| Formula | Symmetry | Case | Functional | Remark | Result |
|---|---|---|---|---|---|
| Cl adatom on F-precovered (12.7 per nm²), Si-terminated IrSi(011) (axes b < a < c) | - | 1.57 nm² surface supercell | rev-vdW-DF2 | the surface itself rearranges; the layer rearranges into a lower form than its reference; an adsorbed state may be short-lived; the search may have missed a lower arrangement of the layer; may include a further rebuilding of the surface; the layer is metastable | nearest surface Si distance from adsorbate Cl 2.20 angstrom; nearest surface Ir distance from adsorbate Cl 2.44 angstrom |
| aqueous Ga-P scission with H₃PO₄ as the etching species (Ga(OH)₂(H₂O)-PH₂ cluster for GaP) | - | 4 additional explicit H₂O, etchant at 1 mol L⁻¹, path starting with binding of the new group at the metal center | r2SCAN-D4/SMD//B3LYP-D4 | this method missed its lab check; the change with temperature is unreliable; the metal has fewer neighbors than in many solids, so may react far more easily than its film; the metal may hold too few waters; ωB97M-V's barriers on metals are below measured ones | base-10 logarithm of the per-bond Eyring rate in s⁻¹ at 80 °C and an etchant concentration of 1 mol L⁻¹ 5.1; base-10 logarithm of the per-bond Eyring rate in s⁻¹ at 160 °C and an etchant concentration of 1 mol L⁻¹ 6.5 |
| hydroxylated anatase TiO₂ (001) facet with 4.7 singly coordinated OH groups per nm² | - | surface Ti atom (bonded to 5 O, and to Cl of the adsorbate; 1.6 Å below the adsorbate-free surface's top heavy atom) beside intact adsorbed MoO2Cl2, at a coverage of 0.78/nm² | r2SCAN on r2SCAN+rVV10 geometries | the real surface's full reconstruction is left out | ground-state q_Bader(Ti) 2.29 e; Bader charge of Ti with the core hole (hole charge included) 2.09 e |
| sphalerite ZnTe | - | V_Te center, total magnetic moment 1 μB for q = +1 and 0 μB for q = 0 | DD-r2SCAN | one charge is never the lowest (negative U); such values missed their lab check | lattice relaxation energy in charge state 0, starting from the relaxed structure of charge state +1 1.36 eV |
| bare NiAl(110) | - | ordered monolayer of C6H6O (R-OH → RO* + ½ H2, R = phenyl), 4.33 molecules per nm², 2 per cell | BEEF-vdW on rev-vdW-DF2 geometries | this kind of calculation missed its lab check; such changes were mostly too negative | work function shift relative to the uncoated surface -1.27 eV |
| hexagonal Ti₃SiC₂ | #194 | hafnium diffusion by exchange with a vacancy, substituting for Si, as a complex with a vacant Si site | PBEsol on r2SCAN geometries | not checked against measurements; activation energies built on it missed their lab check | migration barrier within the (001) plane 1.00 eV; highest saddle-point energy for solute jumps, relative to the most stable solute–vacancy pair 1.00 eV |
| gaseous MoSCl3 | - | name: trichlorosulfidomolybdenum | binary-encounter-Bethe (BEB) theory on G0W0 levels//ωB97X-D3(BJ) | not checked against measurements | total electron impact ionisation cross-section at 70 eV 18.7 Å²; total electron impact ionisation cross-section at 100 eV 17.8 Å²; total electron impact ionisation cross-section at 200 eV 13.8 Å²; total electron impact ionisation cross-section at 500 eV 7.89 Å²; total electron impact ionisation cross-section at 1000 eV 4.73 Å² |
| H at an interstitial site in amorphous In-Hf oxide (In:Hf = 5:1 at. ratio) | - | +1 charge, hydroxyl H on an O linked to In at 2.10, 2.27 Å, next O at 2.14 Å from H | r2SCAN meta-GGA | a learned potential made the glass; this method's wavenumbers just missed their lab check | O-H stretching mode frequency (harmonic) 3616 1/cm; length of the O–H bond 0.971 angstrom; net Bader charge of H 0.56 e |
| parallel-plate capacitor of wurtzite-type AlN(0001) with both Pt(111) plates grounded | - | 8 cation planes thick, fcc Pt strained to fit the film, abrupt single-domain model, with 1/3 N added for each outermost cation at its top interface, polarized away from the top interface | LDA on r2SCAN+rVV10 geometries | not checked against measurements; an electrode reconstructed; an electrode reconstructed in the reference capacitor; includes any change in the interface's reconstruction | nitrogen addition energy measured from the stoichiometric interface, with an uncorrected N₂ reference at 0 K 0.56 eV per N added |
| sinoite (Si₂N₂O) | - | P_Si center, charge -1, C1 symmetry, local vibrational mode: the only one, mostly of atoms other than the defect's P, in a phonon gap | RPBE at r2SCAN's lattice | its lab check passed, but had no case like this | harmonic frequency ω 803 1/cm |
| amorphous multicomponent oxide with In, Ga and Zn cations in a mole ratio of 2:1:3 | - | O atom (bonded to 2 In and 1 Ga; 2.26 Å from the defect) at an O vacancy (charge +2; the missing O was bonded to 1 In, 1 Ga and 2 Zn; nearest metals Zn at 2.1 Å, Zn at 2.3 Å, In at 2.4 Å, Ga at 2.4 Å and Zn at 3.3 Å) | r2SCAN meta-GGA | such values missed their lab check; a learned potential made the glass | electric quadrupole coupling constant C_Q of the O-17 nucleus 3.72 MHz; asymmetry parameter of the nuclear quadrupole interaction 0.60 |
| O vacancy near the interface of amorphous Al₂O₃ on one-layer MoS₂ | - | site in the amorphous Al₂O₃ film, 6.2 Å off interface 1, CN = 3 (Al) | HSE06+D3(BJ) | one site in one model; one charge is only metastable; this method missed its lab check | (+1/0) charge transition level above the VBM of monolayer MoS₂ 2.50 eV; (+1/0) defect level below EC of 1L MoS₂ -0.38 eV; Et − Ev (+1/0), a-Al₂O₃ 3.32 eV; CTL (+1/0) depth below the a-Al₂O₃ CBM 2.12 eV |
| hydroxylated In₂O₃ (bixbyite) (111), 3.4 bridging OH/nm^2 | - | reaction O-InMe2* + O3 → O-InMe(CH2-OOOH)* (oxidant's insertion; following O-H* + InMe3 → O-InMe2* + CH4; the grafted In is bonded to one O and one OH of the surface), surface cell area 1.78 nm² | r2SCAN+rVV10 | - | C–O distance for the bond formed in the reaction, in the product 1.43 angstrom; H–O distance for the bond formed in the reaction, in the product 1.02 angstrom |
| Ge(111) with one H bonded to every outermost Ge atom | - | etch step Cl(g) → Cl (on its neighbour Ge), with the surface's Ge-Ge parted (the first reaction of Cl• near the Ge-Ge back bond of (*Ge)GeCl3; once the site has reacted with 2 HCl), surface unit cell of 1.25 nm² | r2SCAN+rVV10 | its electronic state is in doubt | product-state length of the new Ge-Cl bond 2.23 angstrom |
| NbO(OH)₂-NHNbO(OH)₂ + H2O reaction (aq, Nb–N cleavage, cluster model of oxidized Nb nitride surface) | - | microsolvated by 3 additional waters, hydrolysis in pure water | ωB97M-V/SMD//B3LYP-D4 | this method missed its lab check; includes the metal's uptake of water; the metal may hold too few waters; forms with a further bridge, which can be much lower, were left out | Eel(reactant complex) − Eel(separated reactants) -150.7 kJ mol⁻¹; electronic energy of the Nb–N bond-breaking TS with respect to the isolated reactants -111.8 kJ mol⁻¹; ΔEel(separated reactants → product complex) -191.8 kJ mol⁻¹ |
| clean (111) facet of bixbyite-structured Y₂O₃ | - | Cl atom (bonded to 3 Y of the surface) of reacted HfCl4 (split into Cl3Hf (on O and Y) and Cl (on Y)), at a coverage of 0.52/nm² | r2SCAN+rVV10 | other products may be lower | closest Cl–Y contact distance to the surface 2.89 angstrom; length of the longest bond from chlorine to surface yttrium 2.91 angstrom; height h above the top non-H atom of the adsorbate-free slab 0.9 angstrom |
| rock-salt PbSe | Fm-3m | interstitial Cu | r2SCAN+rVV10 | - | Q_Bader(Cu), q = +1 0.33 e |
| WCl₅ + PH₃ → W(PH₂)Cl₄ + HCl (gas-phase protonolysis) | - | - | ωB97X-D3(BJ) | - | S(products) − S(reactants) at 298 K and 1 bar 4.4 J/(mol K); ZPE correction to ΔH_rxn -1.0 kJ mol⁻¹ |
| a single Hf adatom on monolayer 1T-SnS2 | - | - | r2SCAN+rVV10 | this method missed its lab check on metal adatoms; may depend on the cell and k-mesh | adsorption energy relative to the free atom (negative = bound) -6.610 eV |
| wurtzite AlN | P63mc | Si on Al's site next to Ti on Al's site, charge +1, spin 1/2, about C1 symmetry, nucleus: Al with 4 N at 1.88 to 1.90 Å, 3.02 Å from the atom with the most spin | DD-PBE0 on HSE06 geometries | the sign means little, as η is near 1 | quadrupole coupling constant CQ(²⁷Al) 2.56 MHz |
| Si-Si oxidation in the Si(SiH₃)F₂-SiH₃ silicon cluster model by H₂O₂(aq) | - | 2 additional explicit water molecules, 1 M etchant, stepwise oxidation | PBE0-D3(BJ)/SMD//B3LYP-D4 | this method missed its lab check; the change with temperature is unreliable | base-10 logarithm of the per-bond Eyring rate in s⁻¹ at 80 °C and an etchant concentration of 1 mol L⁻¹ 2.2 |
| HfSSe-on-ZrS₂ bilayer, with the HfSSe layer ordered S-Hf-Se upward, going from AbC AbC to AbC BcA stacking by sliding | - | anion positions in capital letters, lowest plane first, strained to remove the lattice mismatch | optB86b-vdW | not checked against measurements | a-axis lattice constant 3.662 angstrom; change in the electrostatic potential step (top vacuum minus bottom vacuum) -22.2 mV; magnitude of ΔP_2D/2 on switching (out-of-plane dipole per unit area) 0.098 pC/m |
| tetragonal MoSi₂ | #139 | Re_Si center | PBEsol on r2SCAN geometries | not checked against measurements; may not be converged with the cell's size | dissolution energy of Re with elemental bulk Re and Si as reference states 4.28 eV |
| the transition state for diffusion of O into the Si-terminated NbSi2(10-12) surface | - | the most weakly bound atom of an adsorbed layer of 9.8 O atoms/nm² (10 per cell), with the others left on the surface, between its most stable site up to 2.15 Å deep and that 2.15 to 4.3 Å deep | rev-vdW-DF2 | the layer reconstructs the surface, and other reconstructions may be lower | greatest distance moved by a host atom under the combined influence of the cell's O atoms 1.30 angstrom; total strain energy of the substrate in the simulation cell, arising from all its O atoms 5.38 eV |